[r2SCAN+U] BaFe2O4 (space group Cmc21): thermal expansion at 300 K (a) = 14.2 ppm/K, thermal expansion at 300 K (b) = 5.6 ppm/K, thermal expansion at 300 K (c) = 8.5 ppm/K
[r2SCAN+rVV10] 2H-InAs: thermal expansion at 300 K (a) = 4.8 ppm/K, thermal expansion at 300 K (b) = 4.8 ppm/K, thermal expansion at 300 K (c) = 5.2 ppm/K; vs experiment: InAs (sphalerite, F-43m): linear thermal expansion coefficient = 4.7 10⁻⁶/K (300 K); InAs (zincblende, F-43m): linear thermal expansion coefficient = 5.3 10⁻⁶/K